First-principles data

| crystal | theory | remark | energy of dissociation at 0 K [eV] |
|---|---|---|---|
| the gas-phase dissociation Al(C5Me5)Me2⁻ (rearranged) → AlMe2⁻ + C5Me5 | ωB97M-V//ωB97X-D3(BJ) | not checked against measurements; the ion is at best metastable | 2.12 |